Calculated properties

- wurtzite AlN (P6_3mc, #186), Cl_N, charge +1, spin 1/2, about Cs symmetry, nucleus: Al with 4 N at 1.87 to 1.90 Å, 3.32 Å from the atom with the most spin: PBEsol on HSE06 geometries quadrupole coupling constant CQ(²⁷Al) -1.47 MHz, Voronoi atomic spin population ρ 0.013 electrons
- α-Al2O3 (R-3c, #167), P_O, charge 0, spin 1/2, about C2 symmetry, nucleus: Al with 5 O at 1.79 to 2.14 Å and 1 P at 2.24 Å, 2.24 Å from the atom with the most spin, mean of 2 alike: HSE06 quadrupole coupling constant CQ(²⁷Al) -12.0 MHz, asymmetry parameter η 0.30, Voronoi atomic spin population ρ 0.043 electrons, spin-up minus spin-down s occupation in the atom's PAW sphere 0.006 electrons, PAW-sphere p spin population of the atom 0.011 electrons, d contribution to the site's PAW-sphere spin magnetisation 0.006 electrons